{"formula": "dication [Ga(NO3)(H2O)5]²⁺ in water", "case": "octahedral, singlet, ligand bound by 1 O; ligand, in any protonation state: nitrate", "xc": "B3LYP-D4/C-PCM with 12 explicit outer waters", "mean coordination bond length ⟨Ga–O_lig⟩ [angstrom]": 2.064, "average Ga–O distance to the coordinated water molecules [angstrom]": 1.989, "number of hydrogen bonds accepted from the solute by outer-shell water molecules": 9, "number of H-bonds accepted from outer-shell waters": 1}